Calculated properties

At the r2SCAN level, TaTiLaO6 [P312] shows a shear modulus of 58 GPa and an elastic modulus of 153 GPa.

According to r2SCAN+U, CrAlO3 [R3c] has a shear modulus of 141 GPa and an elastic modulus of 354 GPa.

According to r2SCAN, ordered TaPtIn0.5Ga0.5 [P-4m2] has a shear modulus of 76 GPa and an elastic modulus of 201 GPa.

According to r2SCAN+rVV10, AuAgNa4 [P4/mcc] has a shear modulus of 11 GPa and an elastic modulus of 29 GPa.

According to r2SCAN+rVV10, InZnCdOF5 [Pna2_1] has a shear modulus of 24 GPa and an elastic modulus of 63 GPa.

According to r2SCAN, MnGe3O8 [Immm] has a shear modulus of 146 GPa and an elastic modulus of 367 GPa.

According to r2SCAN+rVV10, InMgN2 [I-42d] has a shear modulus of 12 GPa and an elastic modulus of 36 GPa.

According to PBEsol, Mg3Zr4N7 [Cmmm] has a shear modulus of 152 GPa and an elastic modulus of 369 GPa.

According to r2SCAN+rVV10, tetraphosphorus triselenide [R3m] has a shear modulus of 8 GPa and an elastic modulus of 19 GPa.

According to r2SCAN, AgCuMg2Sb2 [I-4c2] has a shear modulus of 30 GPa and an elastic modulus of 78 GPa.

At the PBEsol level, Cu4HfSc [P4/mmm] shows a shear modulus of 44 GPa and an elastic modulus of 118 GPa.

At the r2SCAN+U level, CuBe2O3 [P42/mmc] shows a shear modulus of 82 GPa and an elastic modulus of 218 GPa.

At the r2SCAN+U level, gadolinium cuprate [I4/mmm] shows a shear modulus of 70 GPa and an elastic modulus of 182 GPa.

At the r2SCAN level, RbWSbO6 [P4122] shows a shear modulus of 90 GPa and an elastic modulus of 220 GPa.

According to r2SCAN, TiFeGdPbO6 [Pc] has a shear modulus of 77 GPa and an elastic modulus of 202 GPa.

According to r2SCAN+U, NiMg15O16 [P4/mmm] has a shear modulus of 133 GPa and an elastic modulus of 317 GPa.

At the r2SCAN+rVV10 level, CuPrRaS3 [Cmcm] shows a shear modulus of 27 GPa and an elastic modulus of 69 GPa.

According to r2SCAN+rVV10, SnZrTl3Se4I [P2_1] has a shear modulus of 9 GPa and an elastic modulus of 24 GPa.

According to r2SCAN+rVV10, ScBiS3 [P2_1/m] has a shear modulus of 20 GPa and an elastic modulus of 51 GPa.

According to r2SCAN+rVV10, Ga8Bi3Sb5 [P-4] has a shear modulus of 31 GPa and an elastic modulus of 77 GPa.

According to r2SCAN+rVV10, germanium ditelluride [I-42d] has a shear modulus of 10 GPa and an elastic modulus of 24 GPa.

At the r2SCAN+rVV10 level, CuIn [P6/mmm] shows a shear modulus of 39 GPa and an elastic modulus of 102 GPa.

At the r2SCAN level, scandium monoselenide [P6_3/mmc] shows a shear modulus of 49 GPa and an elastic modulus of 125 GPa.

At the r2SCAN+rVV10 level, Ni6Sm3Sb5 [Pmmn] shows a shear modulus of 39 GPa and an elastic modulus of 105 GPa.